DFT results

Task: estimate the RPBE//r2SCAN+rVV10 result for the etch step (*O)Si(CH3)3 + HF(g) + MeOH(g) → (*O)SiF(CH3)2 + CH3OH(g) + CH4(g) (HF replacing CH3, with MeOH as the proton's relay) on α-cristobalite SiO2(101) with 2.4 OSiMe3 and 2.4 OH per nm² (1.63 nm² cell) (remark: not checked against measurements; a better way to the gas may need less).
Answer: E_des of both gaseous products -0.24 eV